Calculated properties

Calculations on N vacancy in Ba3Sr3Sb2N2 in P63/mmc with DD-RSH-CAM (remark: further charges may be stable) yield a (3+/2+) charge transition level above the VBM of 0.16 eV, a (3+/2+) charge transition level below the CBM of 1.27 eV, a (2+/1+) charge transition level above the VBM of 1.14 eV and a (2+/1+) charge transition level below the CBM of 0.29 eV. With HSE06, we obtain for the Cl_O defect in rock salt barium monoxide in Fm-3m, no. 225 a (1+/0) charge transition level above the VBM of 3.32 eV and a donor ionization energy (1+/0) of 0.00 eV. With DD-RSH-CAM, we obtain for the H_i defect in Dy2OS2 in P2_1/c, no. 14 (remark: 4f levels left out) a (1+/1-) charge transition level above the VBM of 2.23 eV and a (1+/1-) charge transition level below the CBM of 1.73 eV. With HSE06, we obtain for Sb vacancy in KSb in P21/c (site 4e at 0.32 0.6 0.29) a (1+/1-) charge transition level above the VBM of 0.87 eV and a (1+/1-) charge transition level below the CBM of 0.36 eV. Calculations on the Al_i defect in defect chalcopyrite zinc aluminum telluride with HSE06 yield a (3+/1+) charge transition level above the VBM of 1.20 eV and a (3+/1+) charge transition level below the CBM of 1.24 eV. With PBE0, we obtain for the La_Zr-v_O complex in ordered Hf0.5Zr0.5O2 in Pc, no. 7 (an ordered alloy) a (2+/1+) charge transition level above the VBM of 0.81 eV, a (1+/0) charge transition level above the VBM of 4.31 eV, an acceptor ionization energy (0/1-) of 4.94 eV and a (1-/3-) charge transition level above the VBM of 5.60 eV. Calculations on the O_i defect in KO2Tl in R-3m, no. 166 with HSE06 yield a (1+/0) charge transition level above the VBM of 0.81 eV and a donor ionization energy (1+/0) of 1.27 eV. Calculations on the Ba_Zr defect in BaZrO3 (BZO) in R-3c, no. 167 with HSE06 yield a (4+/3+) charge transition level above the VBM of 0.46 eV, a (4+/3+) charge transition level below the CBM of 4.24 eV, a (0/2-) charge transition level above the VBM of 1.47 eV and a (0/2-) charge transition level below the CBM of 3.23 eV. With DD-RSH-CAM, we obtain for the v_O defect in Zn3(AsO4)2 (zinc orthoarsenate) in P2_1/c, no. 14 (site 4e at 0.28 0.64 0.47) (remark: further charges may be stable) a (2+/0) charge transition level above the VBM of 3.93 eV and a (2+/0) charge transition level below the CBM of 2.80 eV. Calculations on the v_N defect in BN (boron nitride) in P6_3/mmc, no. 194 with r2SCAN+rVV10 with HSE06 band edges (remark: The perfect crystal gains by a distortion that a defect or a carrier set off in another calculation, so it is probably unstable at 0 K, and these numbers are for the undistorted form; From another starting structure this defect rearranged the whole cell, so a lower form exists, its energies are upper limits, and its levels may be wrong) yield a (1+/0) charge transition level above the VBM of 2.82 eV, a donor ionization energy (1+/0) of 1.95 eV, an acceptor ionization energy (0/1-) of 3.98 eV and a (0/1-) charge transition level below the CBM of 0.78 eV. With HSE06, we obtain for the Li_Zn defect in ordered ZnSe0.5S0.5 in R3m, no. 160 (site 3a at 0 0 0.49) an acceptor ionization energy (0/1-) of 0.10 eV and a (0/1-) charge transition level below the CBM of 2.51 eV. With HSE06, we obtain for O vacancy in Ca3Al3NbSi2O14 in P321 (site 2d at 1/3 2/3 0.78) (remark: further charges may be stable) a (2+/0) charge transition level above the VBM of 3.98 eV and a (2+/0) charge transition level below the CBM of 1.61 eV.